We ran r²SCAN on BiSbGa2O6 in Cm and found that its mean atomic volume is 13.1 Å^3/atom.

Experimentally, bulk BaAl2S4 (cubic, Pa-3) has a band gap of 4.1 eV. When the (100) barium aluminum sulfide surface in #125 (7.7 Å film) is calculated with r²SCAN+SOC, the calculated smallest valence-to-conduction band gap at the same k-point is 3.962 eV.

When a Fe dopant on a Ru site (8-fold site) in Ru-Rh-Co-Al compound Ru2RhCoAl4 in #160 (1 in 8) is calculated with r²SCAN (remark: doubtful), the substitution energy E_sub is 0.97 eV.

When Be2HgZnSe4 (beryllium mercury zinc selenide) in #8 is calculated with PBEsol, the electron effective mass m* is 0.10 m_0.